Computed values

With optB86b-vdW, we obtain for an AbA/BcB/CaC/AbA/CaC-stacked 5-layer MoSe₂ (sites lettered from the bottom, anions in capitals) (remark: not checked against measurements) a ⟨φ⟩_2 − ⟨φ⟩_1 (layer averages of the electrostatic potential at the atoms, numbered from the lowest layer) of -41.9 mV, a ⟨φ⟩_3 − ⟨φ⟩_2 (layer averages of the electrostatic potential at the atoms, numbered from the lowest layer) of -52.3 mV, a ⟨φ⟩_4 − ⟨φ⟩_3 (layer averages of the electrostatic potential at the atoms, numbered from the lowest layer) of -49.6 mV and a ⟨φ⟩_5 − ⟨φ⟩_4 (layer averages of the electrostatic potential at the atoms, numbered from the lowest layer) of 39.3 mV.
With DFT (LDA), we obtain for a MoS₂ multilayer of 6 layers stacked AbA CaC AbA BcB CaC AbA (sites lettered from the bottom, anions in capitals) (remark: not checked against measurements) a ⟨φ⟩_2 − ⟨φ⟩_1 (layer averages of the electrostatic potential at the atoms, numbered from the lowest layer) of 95.0 mV, a ⟨φ⟩_3 − ⟨φ⟩_2 (layer averages of the electrostatic potential at the atoms, numbered from the lowest layer) of -81.5 mV, a ⟨φ⟩_4 − ⟨φ⟩_3 (layer averages of the electrostatic potential at the atoms, numbered from the lowest layer) of -83.0 mV, a ⟨φ⟩_5 − ⟨φ⟩_4 (layer averages of the electrostatic potential at the atoms, numbered from the lowest layer) of -83.2 mV and a ⟨φ⟩_6 − ⟨φ⟩_5 (layer averages of the electrostatic potential at the atoms, numbered from the lowest layer) of -96.8 mV.
Calculations on a 5-layer stack of InSe in AbbA CaaC BccB CaaC AbbA stacking (sites lettered from the bottom, anions in capitals) with rev-vdW-DF2 (remark: not checked against measurements) yield a ⟨φ⟩_2 − ⟨φ⟩_1 (layer averages of the electrostatic potential at the atoms, numbered from the lowest layer) of 30.2 mV, a ⟨φ⟩_3 − ⟨φ⟩_2 (layer averages of the electrostatic potential at the atoms, numbered from the lowest layer) of 12.6 mV, a ⟨φ⟩_4 − ⟨φ⟩_3 (layer averages of the electrostatic potential at the atoms, numbered from the lowest layer) of -12.6 mV and a ⟨φ⟩_5 − ⟨φ⟩_4 (layer averages of the electrostatic potential at the atoms, numbered from the lowest layer) of -30.3 mV.